Computed values

With r2SCAN-D4//ωB97X-D3(BJ), we obtain for the gas-phase dissociative electron attachment e⁻ + C2F5CN → CF3CFCN + F⁻ (parent molecule: pentafluoropropionitrile) (remark: not checked against measurements) a reaction threshold energy from thermochemistry at 0 K of 1.01 eV. With HSE06 on r2SCAN geometries, we obtain for an O atom (neighbours Ga at 1.79 Å (which has 4 O), Zn at 1.92 Å (4 O), In at 2.13 Å (5 O); 2.84 Å from the defect) at an O vacancy holding one H (charge +1; as H on metal; the missing O was bonded to 2 In and 1 Ga; nearest metals In at 2.0 Å, In at 2.1 Å, Ga at 3.0 Å, In at 3.3 Å and Zn at 3.3 Å) in amorphous InGaZnO_x (In/Ga/Zn molar ratio 1/2/1) (remark: such values missed their lab check; a learned potential made the glass) a nuclear quadrupole coupling constant C_Q of ¹⁷O of 5.79 MHz and an electric field gradient asymmetry parameter of 0.18. With hybrid DFT (HSE06), we obtain for an In dopant on a Hf site (In_Hf) in monoclinic hafnium dioxide (charge 0, spin 1/2, about C1 symmetry, nucleus: O with 2 Hf at 2.07 to 2.11 Å, 1 O at 2.33 Å and 1 In at 2.49 Å, with the most spin) (remark: a lower, rearranged state exists) a l = 1 component of the spin population in the atom's PAW sphere of 0.530 electrons. Calculations on the gas-phase reaction ZnHEt → ZnH2 + C2H4 with PBE0-D3(BJ) (remark: not checked against measurements) yield a one-step enthalpic barrier at 298 K of 181.2 kJ/mol and a ΔS‡ (298 K, 1 bar), one step of -10 J/(mol K). With a collision-limit estimate on r2SCAN-D4//PBE0-D3(BJ), we obtain for the gas-phase reaction SiCl3(OSiH3) → SiCl3 + OSiH3 (remark: not checked against measurements) a common logarithm of an upper bound on the high-pressure-limit rate constant in s⁻¹ at 200 °C of -39.2, a common logarithm of an upper bound on the high-pressure-limit rate constant in s⁻¹ at 300 °C of -29.1 and a common logarithm of an upper bound on the high-pressure-limit rate constant in s⁻¹ at 400 °C of -21.9. Calculations on a surface O atom (bonded to Ir, and to Si of the adsorbate; 0.8 Å above the adsorbate-free surface's top heavy atom) beside reacted SiMeCl3 (split into CH3Cl2Si (on Ir and O) and Cl (on Ir)) on O-covered Ir(111) (0.25 ML, fcc sites, 2×2) (adsorbed at a surface density of 0.98 × 10¹⁴ per cm²) with r2SCAN on r2SCAN+rVV10 geometries (remark: other products may be lower) yield a Bader charge on O in the ground state of -1.34 e and an atoms-in-molecules (AIM) charge on O with the core vacancy present and its charge counted of -0.84 e. Calculations on the complex formed by a Si-on-N antisite defect and a vacant N site (Si_N–Va_N) in beta-trisilicon tetranitride (space group P6_3/m, #176) (N sites with 3 Si ligands, mean bond length 1.74 Å, and 3 Si ligands, mean bond length 1.74 Å, net spin moment 0 μB when the charge is 0 and 1 μB when it is -1, metastable geometry at charge 0) with DFT (r2SCAN) (remark: one charge is never the lowest (negative U); such energies were too low in their lab check) yield a vertical emission energy for recombination of a conduction band electron with the defect in charge state 0 of 2.08 eV, a vertical optical ionization energy, electron to the conduction band, initial charge state -1 of 3.44 eV, a vertical emission energy for radiative hole capture at charge state -1 of 1.55 eV and a vertical hole photoionization energy of the defect in charge state 0 of 2.91 eV. With r2SCAN+rVV10, we obtain for the band of the rock of CH3 bonded to Ge (2 modes per cell) at the reacting site after the step SiH3CH3(g) → SiH3* + CH3* (at neighbouring atoms of two dimers in one row (bare Ge and bare Ge)) on Si (001) (2×1 phase, H-capped elsewhere) (slab model with a cell area of 2.4 nm²) (remark: the product may have lower forms) a harmonic wave number of the lowest-energy mode in the band of 791 cm^-1 and a maximum harmonic wavenumber among the band's modes of 795 cm^-1. Calculations on the intrinsic Frank partial in zinc(II) sulfide (ZnS) (space group F-43m, #216) (partial with b = 1/3⟨111⟩ bounding a (111) stacking fault, ξ ∥ ⟨110⟩, lowest-energy core of those found, dipole supercell with cores 19 Å apart) with DFT (r2SCAN) (remark: not checked against measurements) yield an E_core (r_c = b, mean of S and Zn cores) of 0.894 eV/Å, a total energy per unit length of dislocation line, E_core + E_el + E_SF, S/Zn core average of 1.043 eV/Å, a prelogarithmic energy factor of 0.260 eV/Å and an average excess volume per unit length of the S-core and Zn-core dislocations of 0.8 Å³/Å. Calculations on Si on Al's site at the 1/2⟨110⟩ edge dislocation in Al (space group Fm-3m) (Burgers vector 1/2⟨110⟩, line along ⟨112⟩, glide plane (111), one defect per 9.8 Å of line) with RPBE on PBEsol geometries (remark: the same calculation in r2SCAN missed its lab check) yield a binding energy to the dislocation (positive = attractive) of 0.15 eV. With transition-state theory on optB88-vdW//r2SCAN+rVV10, we obtain for the reaction MoCp2H2 → MoH(C5H5)2* + H* (MoCp2H2 = bis(cyclopentadienyl)dihydridomolybdenum) at a full inhibitor layer of bis(dimethylamino)dimethylsilane (bound by SiMe2(NMe2)2 → SiC6H17N2* + ½ H2; 2.0 per nm²), less one molecule per cell, on clean Mo(110) (1.54 nm² supercell, gas pressure 10 Pa) (remark: not checked against measurements; with estimated vibrations) an Arrhenius activation energy of the reaction from the adsorbed state at 250 °C of 0.40 eV, a log10(k/s⁻¹) from the adsorbed state at 250 °C of 9.3, a log10 of the reverse rate constant in s⁻¹ at 250 °C of 5.9 and a log10 of the reactive sticking coefficient at 250 °C of 0.0. With HSE06 on r2SCAN geometries, we obtain for a Ga atom (bonded to 4 O; 3.62 Å from the defect) at interstitial H (charge -1; as a hydroxyl; nearest metals Ga at 2.4 Å, In at 2.8 Å, In at 2.8 Å, Ga at 2.9 Å and Zn at 2.9 Å) in reduced-density amorphous InGaZnO4 (ρ = 5.53 g cm⁻³) (remark: such values missed their lab check; a learned potential made the glass; it may ionize in a larger cell; metals trap two of the electrons, and in HSE06 such forms are almost never as stable as charge +1; includes a lasting rearrangement of the glass; the sign means little, as η is near 1) a gallium-71 quadrupolar coupling C_Q of 15.5 MHz. Calculations on SiBrI2 on Si-terminated TiSi(210) (b < c < a setting) with rev-vdW-DF2 (remark: some starts fell apart, so it may be short-lived) yield a shortest Si–Ti bond length between adsorbate and surface of 2.50 angstrom, a shortest I–Ti bond length between adsorbate and surface of 2.85 angstrom, a d_Br–Si of the adsorbed species of 2.29 angstrom and a max. Si-I bond length (adsorbate) of 2.73 angstrom. With r2SCAN+rVV10, we obtain for antipolar orthorhombic (Pbca) ZrO2 with Ti on 6.25% of the cation sites (stress-free, one quasi-random Zr30Ti2O64 cell) (remark: not checked against measurements) a shortest lattice parameter of the pseudocubic cell of 5.011 angstrom, an intermediate axis length of the pseudocubic unit cell of 5.067 angstrom and a longest pseudocubic lattice parameter of 5.242 angstrom. Calculations on the reaction RuO4 → RuO4* (between the inhibitors) at a full inhibitor layer of trichloro(propyl)silane (bound by Si(nPr)Cl3 → SiC3H7Cl2* + Cl*; 2.0 per nm²) on clean Cu(111) (1.48 nm² supercell, gas pressure 10 Pa) with transition-state theory on rev-vdW-DF2//r2SCAN+rVV10 (remark: not checked against measurements; from a constrained structure, not a true saddle; the inhibitors move aside, over an unknown barrier; the top may be a constrained point on the way into the layer; with estimated vibrations) yield a log10(net TOF / s⁻¹) at 150 °C, without competing reactions of 1.8, a log10(net TOF / s⁻¹) at 250 °C, without competing reactions of 1.5 and a log10(net TOF / s⁻¹) at 350 °C, without competing reactions of 1.4. Calculations on a N dopant on an O site (N_O) in α-quartz germanium oxide (space group P3_121, #152) (charge 0, spin 1/2, about C1 symmetry, nucleus: O with 2 Ge at 1.74 to 1.75 Å, 3.29 Å from the atom with the most spin) with r2SCAN on HSE06 geometries yield a C_Q(¹⁷O) of -7.26 MHz and a spin density integrated over the atom's Voronoi cell of 0.007 electrons. Calculations on tetragonal (P42/nmc) Hf0.5Zr0.5O2 with Gd on 6.25% of the cation sites and compensating vacancies on 1.56% of the O sites (clamped to the polar phase's (001) plane at +3% biaxial strain, in its own lowest orientation, one quasi-random Hf15Zr15Gd2O63 cell) with HSE06 on r2SCAN+rVV10 geometries (remark: not checked against measurements; the tetragonal cell is distorted, and is tetragonal only on average; 4f levels left out) yield a highest occupied energy level vs. that of the ferroelectric Pca2_1 film, aligned on the anions of -0.03 eV and a conduction band minimum relative to that of the polar Pca21 film (aligned at the anions) of 0.60 eV. Calculations on a Nb dopant on a Ti site (Nb_Ti) in tetragonal lead titanium oxide (under the most favourable growth conditions for the dopant, Δμ_Nb = -3.69 eV and Δμ_Ti = -4.66 eV relative to the elemental phases) with r2SCAN with HSE06 band edges (remark: not checked against measurements) yield a defect formation energy of the +1 charge state for E_F at the valence band edge of -1.80 eV and a defect formation enthalpy with the Fermi energy at midgap of -0.28 eV. With harmonic transition-state theory on rev-vdW-DF2, we obtain for AlH2(N(CH3)2)* → AlH2* + N(CH3)2* on the W(110) surface (remark: this method missed its lab check on barriers) a log10(k_1/s⁻¹), forward step, T = 200 °C of 8.5, a log10(k_1/s⁻¹), forward step, T = 300 °C of 9.4, a log10(k_1/s⁻¹), forward step, T = 400 °C of 10.0, a log10 k_b (s⁻¹ per site, unit coverages) at 300 °C of 8.0 and a log10 of the reaction probability per incident gas molecule at 300 °C of 0.0. Calculations on a vacant Al site (Va_Al) in zirconium trialuminide (Al3Zr) (space group I4/mmm, #139) (Al on 4e sites, Al3Zr prototype (D0_23)) with r2SCAN + defect scattering theory (remark: not checked against measurements) yield a direction-averaged residual resistivity per atomic percent in the dilute limit of 20.0 μΩ cm per at.%, a specific residual resistivity along the a axis (dilute limit) of 13.6 μΩ cm per at.% and a c-axis residual resistivity per atomic percent in the dilute limit of 32.8 μΩ cm per at.%. With rev-vdW-DF2, we obtain for Mo_Hf point defect in suspended monolayer 1T-HfS2 (remark: such values missed their lab check) an E(0/−) - E_VBM of 0.65 eV, an E_CBM - E(0/−) of 0.58 eV and an ε(0/-1) − E_vac of -5.87 eV. With transition-state theory on HSE06-D3(BJ)//r2SCAN+rVV10, we obtain for the reaction HexSH → C6H13S* + H* (by S-H scission, opening one of the surface's Si-O bonds; HexSH = hexanethiol) on methylated a-SiO2 (SiOCH model) with 2.8 Si-CH3 and 1.4 OH per nm² (1.45 nm² supercell, gas pressure 10 Pa) (remark: r2SCAN+rVV10 missed its lab check on sticking probabilities; one patch of a glass that a learned potential made; the slab may have a lower form; with estimated vibrations) a log10(k/s⁻¹) from the adsorbed state at 250 °C of -6.3. Calculations on an O atom (bonded to 2 In and 1 Ga; 2.81 Å from the defect) at an O vacancy (charge 0; the missing O was bonded to 1 In and 2 Ga; nearest metals Ga at 1.6 Å, Ga at 1.8 Å, In at 2.2 Å, Ga at 3.2 Å and Ga at 3.5 Å) in indium gallium oxide (amorphous, 1 In per 2 Ga) with LAK on r2SCAN geometries (remark: such values missed their lab check; a learned potential made the glass) yield a nuclear quadrupole coupling constant C_Q of ¹⁷O of 3.54 MHz. Calculations on a surface Ni atom (bonded to H, 6 Al and 4 Ni; 0.1 Å below the adsorbate-free surface's top heavy atom; one of 2 alike) beside adsorbed atomic H on bare NiAl(110) (coverage 1.08 per nm²) with r2SCAN ΔSCF on r2SCAN+rVV10 geometries (remark: its lab check passed, but had no case like this) yield a BE(Ni 2p3/2) relative to the Fermi edge with single-line experimental calibration of 852.72 eV, a Ni 2p3/2 binding energy shift relative to the substrate peak of -0.15 eV, an initial-state component of the Ni 2p3/2 binding energy shift with respect to the substrate line of -0.15 eV and a Ni 2p3/2 XPS shift due to final-state effects, measured from the substrate's own peak of 0.00 eV. With HSE06+rVV10 on r2SCAN+rVV10 geometries, we obtain for Ta single atom on defective free-standing 1H-MoSe2 monolayer with a seven-atom vacancy (1 Mo + its 6 Se neighbours) (remark: the same calculation in r2SCAN+rVV10 missed its lab check; includes a lasting relaxation of the sheet; the empty opening is metastable) a binding energy at the global-minimum site with respect to the free atom, positive if bound of 9.32 eV, a transition-state energy for penetration relative to the free atom of -8.36 eV, a most favourable site energy, adatom on the perfect sheet taken as zero of -6.93 eV and an energy at the top of the pass-through path measured from the adatom state on the pristine monolayer of -5.97 eV. Calculations on a Te dopant on a Se site (Te_Se) in 2H-tungsten(IV) selenide with r2SCAN+rVV10 with HSE06 band edges yield a sole stable charge state of 0.00 e. With r2SCAN+rVV10, we obtain for a single Ti adatom on TiN(111), with a full layer of NH in the places of the next N (including any reaction with the surface) (remark: this method missed its lab check; it reacts with the surface, and a lower structure may well be missing; an idealized termination) an adatom binding energy E_b, free-atom reference (positive = bound) of 4.69 eV. With HSE06-D3(BJ)//r2SCAN+rVV10, we obtain for the reaction Hf(NMe2)4 → Hf(NMe2)3* + NMe2* (dissociative adsorption) on InAs(110) surface, no adsorbates or surface termination groups (1.57 nm² simulation cell) (remark: not checked against measurements) a binding energy before reaction (negative if bound) of -2.09 eV and a ΔE_rxn from the separated reactants to the product, at the most favourable site found of -1.33 eV. With ωB97M-V//ωB97X-D3(BJ), we obtain for the gas-phase dissociation GaEtCl⁺ → GaCl⁺ + C2H5 (remark: not checked against measurements) an energy of dissociation at 0 K of 3.71 eV. With rev-vdW-DF2, we obtain for AlH3(N(CH3)3) adsorbed on Ru(0001) precovered with 13.8 Al per nm² (periodic surface cell of 1.02 square nanometres) (remark: this method missed its lab check on clean surfaces; an adsorbed state may be short-lived; it may split as it lands) an adsorption energy relative to that on the clean surface (positive = destabilized) of 3.21 eV. With hybrid DFT (HSE06), we obtain for N in an interstitial position (N_i) in bixbyite indium sesquioxide (space group Ia-3, #206) (ground-state configuration in each charge state) (remark: the supercell may bias an open shell's anisotropy; not checked against measurements) a minimum dE_f/dε over defect orientations for biaxial tensile strain in the (001) plane, q = +1, E_F at the VBM of -135 meV/%, a biaxial strain coefficient of the defect formation energy ((001) plane, tensile positive), highest value over all orientations, charge state +1, Fermi energy at the valence-band edge of -91 meV/%, a strain derivative of the defect formation energy for uniaxial stress along [110] (tensile strain positive), charge state +1, E_F at the VBM, minimum over defect orientations of -90 meV/% and a max. dE_f/dε over orientations (uniaxial stress ∥ [110], tensile ε > 0, q = +1, E_F = E_VBM) of -1 meV/%. Calculations on a surface O atom (bonded to H, and to O of the adsorbate; accepting an H bond from O, donating an H bond to O; 0.9 Å above the adsorbate-free surface's top heavy atom) beside reacted atomic O (turned into HO2 (with OH from the slab, on Si)) on 4H-SiC(0001), with one OH on each top Si atom (coverage 1.02 per nm²) with r2SCAN+rVV10 (remark: an idealized termination; other products may be lower) yield a length of the O–H bond of 0.98 angstrom, a surface–adsorbate O–O bond distance of 1.45 angstrom, a H-bond distance between its own H and the accepting O atom of 1.84 angstrom and a H···acceptor distance of the hydrogen bond accepted from O of 1.71 angstrom.